{"compound": "Mn3Al5N8", "space_group": "P3m1", "method": "r2SCAN", "shear modulus [GPa]": 66, "Young's modulus [GPa]": 178}
{"compound": "ScTiB4", "space_group": "Pmmm, No. 47", "method": "r2SCAN", "shear modulus [GPa]": 237, "Young's modulus [GPa]": 526}
{"compound": "Ag3Sn5P6", "space_group": "I-43m, No. 217", "method": "r2SCAN", "shear modulus [GPa]": 30, "Young's modulus [GPa]": 76}
{"compound": "CaTa2CN2", "space_group": "P63/mmc", "method": "r2SCAN", "shear modulus [GPa]": 163, "Young's modulus [GPa]": 400}
{"compound": "FeCoB2", "space_group": "Pmmn, No. 59", "method": "r2SCAN", "shear modulus [GPa]": 168.9, "Young's modulus [GPa]": 419}
{"compound": "CsV2O5", "space_group": "P2_1/c, No. 14", "method": "r2SCAN+U", "shear modulus [GPa]": 18, "Young's modulus [GPa]": 45}
{"compound": "In2P12N21", "space_group": "C2/m, No. 12", "method": "r2SCAN", "shear modulus [GPa]": 46, "Young's modulus [GPa]": 116}
{"compound": "ZrNbC2", "space_group": "P4/nmm, No. 129", "method": "r2SCAN", "shear modulus [GPa]": 195, "Young's modulus [GPa]": 470, "experimental value": "Zr0.5Nb0.5C (alloy, Fm-3m): Young's modulus = 451 GPa (before irradiation)"}
{"compound": "Sc2O2S", "space_group": "P-3m1, No. 164", "method": "r2SCAN", "shear modulus [GPa]": 80, "Young's modulus [GPa]": 204}
{"compound": "SrCu2Ga", "space_group": "R-3m", "method": "PBEsol", "shear modulus [GPa]": 29, "Young's modulus [GPa]": 75}
{"compound": "Mo4N2H", "space_group": "P-3m1, No. 164", "method": "r2SCAN", "shear modulus [GPa]": 151, "Young's modulus [GPa]": 392}
{"compound": "CaAl2O4", "space_group": "I-4", "method": "r2SCAN", "shear modulus [GPa]": 33, "Young's modulus [GPa]": 86}
{"compound": "Re3Mn", "space_group": "P6_3/mmc, No. 194", "method": "r2SCAN", "shear modulus [GPa]": 109, "Young's modulus [GPa]": 292}
{"compound": "Th2Pt2Au2InSn", "space_group": "P-3m1, No. 164", "method": "PBEsol", "shear modulus [GPa]": 34, "Young's modulus [GPa]": 95}
{"compound": "LiMn2Te3", "space_group": "R3m, No. 160", "method": "r2SCAN", "shear modulus [GPa]": 13, "Young's modulus [GPa]": 36}
{"compound": "Ni4TaNb3Sb4O24", "space_group": "P2", "method": "r2SCAN+U", "shear modulus [GPa]": 91, "Young's modulus [GPa]": 237}
{"compound": "LaZn13", "space_group": "Fm-3c, No. 226", "method": "r2SCAN", "shear modulus [GPa]": 50, "Young's modulus [GPa]": 128}
{"compound": "Li8Mg4Hg3ZnP8", "space_group": "P-4m2", "method": "r2SCAN", "shear modulus [GPa]": 43, "Young's modulus [GPa]": 103}
{"compound": "ordered Ba0.5Sr0.5MgZnP2", "space_group": "P2_1/m, No. 11", "method": "r2SCAN+rVV10", "shear modulus [GPa]": 45, "Young's modulus [GPa]": 108}
{"compound": "YHfN2", "space_group": "Fd-3m, No. 227", "method": "r2SCAN", "shear modulus [GPa]": 165, "Young's modulus [GPa]": 398}
{"compound": "NaCaSnBrCl4", "space_group": "P2_1/c, No. 14", "method": "r2SCAN+rVV10", "shear modulus [GPa]": 10, "Young's modulus [GPa]": 24}
{"compound": "beta-HfMo2O8", "space_group": "C2/c, No. 15", "method": "r2SCAN", "shear modulus [GPa]": 48, "Young's modulus [GPa]": 126}
{"compound": "Sn6SiO8", "space_group": "F-43m, No. 216", "method": "r2SCAN", "shear modulus [GPa]": 22, "Young's modulus [GPa]": 56}
{"compound": "NaCaTmS3", "space_group": "C2/m", "method": "r2SCAN+rVV10", "shear modulus [GPa]": 41, "Young's modulus [GPa]": 100}
{"compound": "LaAuO2", "space_group": "R-3m", "method": "r2SCAN", "shear modulus [GPa]": 20, "Young's modulus [GPa]": 55}
{"compound": "SrCdO2", "space_group": "Pmmn, No. 59", "method": "r2SCAN", "shear modulus [GPa]": 45, "Young's modulus [GPa]": 119}
{"compound": "Lu3Se4", "space_group": "I4/mmm, No. 139", "method": "r2SCAN+rVV10", "shear modulus [GPa]": 49, "Young's modulus [GPa]": 120}
{"compound": "Sc3AsSe3", "space_group": "I4_132, No. 214", "method": "r2SCAN+rVV10", "shear modulus [GPa]": 43, "Young's modulus [GPa]": 106}
{"compound": "rutile-type ZrO2", "method": "r2SCAN", "shear modulus [GPa]": 98.8, "Young's modulus [GPa]": 257, "experimental value": "ZrO2 (phase not stated): shear modulus = 95 GPa (ceramic, 298 K, dense, CaO-stabilised), Young's modulus = 200 GPa (ceramic, in tension)"}
{"compound": "tetragonal PdBi2", "method": "r2SCAN", "shear modulus [GPa]": 13, "Young's modulus [GPa]": 37}
{"compound": "In2SbTe", "space_group": "R-3m, No. 166", "method": "r2SCAN+rVV10", "shear modulus [GPa]": 29, "Young's modulus [GPa]": 74}
{"compound": "Mg2AlSiB4", "space_group": "P-6m2, No. 187", "method": "r2SCAN", "shear modulus [GPa]": 105, "Young's modulus [GPa]": 252}